First-principles data

formula & space group & functional & ΔE for the lowest-energy site swap of two unlike atoms [eV] \\
\hline
Mg$_{3}$MnNi$_{8}$ & R3m & DFT (r2SCAN) & -0.02 \\
Bi$_{2}$Sn$_{2}$Te$_{5}$ & P$\bar{3}$m1 & r²SCAN+rVV10 & 0.17 \\